## Ac3PdO6 [P-1]
r²SCAN results
E_f: -2.86 eV atom⁻¹

## FePtCu2 [I-4m2]
r²SCAN results
logarithmic derivative of the magnetic moment with respect to volume: 0.30
bulk modulus (K): 188 GPa

## tetragonal Mg2TiFeRh4 [P4/mmm]
r²SCAN results
principal EFG component Vzz at the Ti site: -0.04 ×10²¹ V/m²
ηQ(Ti): 0.00
Ti quadrupolar coupling magnitude: 0.260 MHz
highest nuclear quadrupole resonance frequency of titanium: 0.056 MHz
principal EFG component Vzz at the Fe site: 0.28 ×10²¹ V/m²
ηQ(Fe): 0.00

## orthorhombic YbPt [Pnma]
r²SCAN results
C44: 48.6 GPa
C55: 33.5 GPa
C66: 52.8 GPa

## BaPt2Si2 [C2/c]
r²SCAN results
remark: metallic, and in good metals electrons carry most of the heat
bulk/shear modulus ratio: 2.77
vl: 4.29 km/s
shear wave velocity: 2.12 km/s
average sound speed v_avg: 2.37 km/s
θ_Debye: 254 K
minimum lattice thermal conductivity κ_min: 0.61 W/m-K

## monoclinic Ag6Se2S [C2/c]
r²SCAN results
remark: elastically unstable
C44: -2.0 GPa
C55: 11.5 GPa
C66: -0.6 GPa
C15: -8.8 GPa
C25: -3.0 GPa
C35: -6.5 GPa

## orthorhombic In(NH3)F3 [Aem2]
r²SCAN+rVV10 results
hole effective mass along the a axis: 4.3 m_0
b-axis hole mass mh,b: 4.9 m_0
hole effective mass along the c axis: 20 m_0

## tetragonal NbFeNi2 [I4/mmm]
r²SCAN results
Nb 4d PDOS at EF (states/eV/Nb atom): 0.62
Fe 3d PDOS at EF (states/eV/Fe atom): 0.62
Ni 3d PDOS at EF (states/eV/Ni atom): 0.49

## monoclinic Na5AgBr6 [C2/m]
r²SCAN+rVV10 results
energy separation ΔE to the next valence band: 0.04 eV

## rhombohedral Ni3AgZn4 [R-3m]
r²SCAN results
number of electrons in occupied 3d states per Ni atom: 9.1
EF-referenced center of mass of the occupied Ni 3d partial DOS: -1.67 eV
number of electrons in occupied 4d states per Ag atom: 9.8
EF-referenced center of mass of the occupied Ag 4d partial DOS: -5.79 eV
number of electrons in occupied 3d states per Zn atom: 10
EF-referenced center of mass of the occupied Zn 3d partial DOS: -7.52 eV

## rhombohedral Cu5Ga [R32]
r²SCAN results
plasma frequency ωp: 7.78 eV
rms Fermi velocity ⟨v_F²⟩^(1/2): 10.1 ×10⁵ m/s
product of resistivity and mean free path: 8.65 ×10⁻¹⁶ Ω m²
smallest intraband plasma frequency: 7.46 eV
max. plasma freq.: 8.40 eV
ρλ product along the best axis: 7.63 ×10⁻¹⁶ Ω m²

## orthorhombic Sc11Pd4Al9 [Cmmm]
r²SCAN results
worst-axis resistivity scaling figure of merit ρ0 × λ: 54.1 ×10⁻¹⁶ Ω m²

## rhombohedral SrCa2La [R-3m]
r²SCAN results
worst-axis resistivity scaling figure of merit ρ0 × λ: 44.8 ×10⁻¹⁶ Ω m²

## monoclinic Ca2LaMoO6 [P21/c]
r²SCAN+U results
C11: 209 GPa
C12: 112 GPa
C13: 88.1 GPa
C22: 244 GPa
C23: 81.9 GPa
C33: 196 GPa

## hexagonal RaSr2In6O12 [P-6]
r²SCAN results
number of electrons in occupied 5s states per In atom: 0.6
occupied In 5s band center relative to the valence band maximum: -4.24 eV
number of electrons in occupied 5p states per In atom: 0.8
occupied In 5p band center relative to the valence band maximum: -2.40 eV
number of electrons in occupied 2p states per O atom: 5.0
occupied O 2p band center relative to the valence band maximum: -1.46 eV

## orthorhombic Sr2Pt8P [Amm2]
r²SCAN results
real part of the dielectric function at 633 nm: -6.1
dielectric loss factor ε″ at 633 nm wavelength: 24

## monoclinic C10H8O8Zn [C2/c]
r²SCAN+rVV10 results
G-modulus: 13.5 GPa
Young's modulus: 33.9 GPa
Poisson's coefficient ν: 0.25
density: 2.09 g/cc
bulk modulus (K): 22.1 GPa
universal anisotropy index (5G_V/GR + KV/KR − 6): 2.0

## tetragonal ZrAg2Au [I-4m2]
r²SCAN results
electronic DOS at the Fermi energy: 0.61 per eV per atom

## orthorhombic NiRhAs [Pnma]
r²SCAN results
⟨q_Bader⟩(Ni): 0.14 e
⟨q_Bader⟩(Rh): -0.06 e
⟨q_Bader⟩(As): -0.08 e

## Sr2Mg5Zn3 [Cmc21]
r²SCAN results
Bader volume averaged over Sr sites: 21.4 Å3
Bader volume averaged over Mg sites: 13.9 Å3
Bader volume averaged over Zn sites: 45.1 Å3

## Sc4CSe3 [I4/mmm]
r²SCAN results
minimum Sc–C interatomic distance: 2.18 Å
minimum Sc–Se interatomic distance: 2.64 Å

## trigonal PbGd2I2 [P-3m1]
HSE results
calculated minimum vertical gap between the valence and conduction bands: 0.79 eV

## orthorhombic La6Zn5Sn [Cmmm]
r²SCAN results
Bader volume averaged over La sites: 25.8 Å3
Bader volume averaged over Zn sites: 27.4 Å3
Bader volume averaged over Sn sites: 37.5 Å3

## orthorhombic K4Nb2S11 [Pca21]
r²SCAN results
electronic band gap at the r2SCAN level without SOC: 1.64 eV